According to rev-vdW-DF2, the reaction Ni(Me-amd)* + H* → Ni* + HMe-amd* on Al-terminated NiAl(100) (HMe-amd: N,N'-dimethylacetamidine, Me-amd: N,N'-dimethylacetamidinate) has a transition-state Ni–N bond length for the bond being broken of 2.16 angstrom, a N-H bond length in the transition state (forming bond) of 1.48 angstrom, a magnitude of the imaginary vibrational wavenumber at the saddle point, slab kept rigid of 1150 cm^-1, a net charge on the adsorbate at the saddle point (Bader partitioning) of -3.31 e and a zero-point vibrational energy correction to the forward reaction barrier of -0.01 eV.